Crystal & Functional & Result \\
\hline
individual Ir atom on the (100) surface of Ni & RPBE & distance to the closest Ni atom at the energetically most favorable site 2.39 Å; vertical adatom height in the most favourable adsorption site, referenced to the clean surface's outermost atom 1.61 Å; atoms-in-molecules (AIM) charge at the lowest-energy site -0.38 e; adatom local spin magnetic moment, magnitude, by Hirshfeld analysis at the energetically most favorable site 1.43 μB \\
a single Hf adatom on bare NiAl(110) & r²SCAN+rVV10 & d_min(adatom–Ni) at the saddle point of the lowest-energy hopping path 2.20 Å; perpendicular height at the transition state for the most favourable hop, referenced to the clean surface's highest atom 1.72 Å; Bader charge at the saddle point of the lowest-barrier hop 0.85 e; Hirshfeld spin moment (absolute value) of the diffusing adatom at the top of the lowest hopping barrier 0.69 μB \\